Calculated properties

## La3Al11 [C2/m], Sc substituting for La (site 2 of 2), 1 in 6
r²SCAN results
remark: doubtful: it includes the strain energy of another functional's geometry
substitution energy: 0.90 eV